hybrid DFT (HSE06) run on complex of one oxygen vacancy and 2 hydrogen atoms near the interface of Si4O5N2 on Si(001), 4.7 Å into the a-Si4O5N2 from interface 1 (remark: one site in one model; its depth differs with its charge; not checked against measurements) finished: binding energy (positive if bound) relative to 2 separate atoms of interstitial H 4.3 Å into the amorphous Si4O5N2 (Fermi level at mid-gap of Si) = 5.04 eV, binding energy (positive if bound) relative to 2 separate atoms of interstitial H 4.3 Å into the amorphous Si4O5N2 (Fermi level at the CBM of Si) = 4.27 eV